Calculated properties

r²SCAN+U gives monoclinic Ni3Co3Te2O16 (Cm) a plasma frequency of 0.85 eV, a rms Fermi velocity of 1.11 ×10⁵ m/s, a resistivity times mean free path of 81.5 ×10⁻¹⁶ Ω m², a lowest plasma frequency of 0.44 eV, a highest plasma frequency of 1.08 eV and a resistivity times mean free path along best axis of 51.8 ×10⁻¹⁶ Ω m².
r²SCAN+rVV10 predicts that Tl3AsSe4 (Pnma) has an energy of formation of -0.33 eV per atom.
r²SCAN predicts that Y4BSeS2 (I-4m2) has an absorption of a small sphere in water (400 to 700 nm) of 22 μm²/μm³ and an absorption of a small sphere in water (700 to 1350 nm) of 11 μm²/μm³.
r²SCAN gives monoclinic Ba5SrAu3 (P2/m) an electrons per atom (filled shells, Ba 5p) of 6.0, a band centre from the Fermi level (filled shells, Ba 5p) of -14.64 eV, an electrons per atom (filled shells, Au 5d) of 9.9 and a band centre from the Fermi level (filled shells, Au 5d) of -4.89 eV.
r²SCAN+U predicts that triclinic Co2B2O5 (cobalt pyroborate) (P-1) has a mean Bader charge (Co) of 1.45 e, a mean Bader charge (B) of 2.42 e and a mean Bader charge (O) of -1.55 e.
r²SCAN predicts that NbCoB (P-62m) has a log moment slope with log volume of 1.41 and a hydrostatic bulk modulus of 263 GPa.
r²SCAN gives tetragonal Ca2MgSn8 (P4/mmm) a reflectance (450 nm) of 78 %, a reflectance (550 nm) of 80 %, a reflectance (633 nm) of 80 % and a reflectance (650 nm) of 80 %.
r²SCAN+rVV10 predicts that HoTe2O5Cl (P-1) has a hole mass (at 13° from [110]) of 0.48 m_e, a hole mass (at 11° from [1−10]) of 1.5 m_e and a hole mass (at 4° from the normal to the ab plane) of 11 m_e.
r²SCAN+rVV10 gives monoclinic Sc5Te6 (C2/m) a nearest neighbours (Sc–Te) of 2.90 Å.
r²SCAN predicts that monoclinic Mg6Ir3Zn (C2/m) has a field gradient Vzz (Zn) of -14.2 ×10²¹ V/m², a field gradient's asymmetry (Zn) of 0.00, a quadrupole coupling size (Zn) of 41.9 MHz and a highest NQR line (Zn) of 12.6 MHz.
r²SCAN predicts that orthorhombic MgIrIn (Pmmm) has a reflectance (450 nm) of 28 %, a reflectance (550 nm) of 36 %, a reflectance (633 nm) of 41 % and a reflectance (650 nm) of 42 %.
r²SCAN predicts that tetragonal NbVRu (P4/nmm) has a plasma frequency of 4.60 eV, a rms Fermi velocity of 4.09 ×10⁵ m/s, a resistivity times mean free path of 10.4 ×10⁻¹⁶ Ω m², a lowest plasma frequency of 2.50 eV, a highest plasma frequency of 5.34 eV and a resistivity times mean free path along best axis of 7.69 ×10⁻¹⁶ Ω m².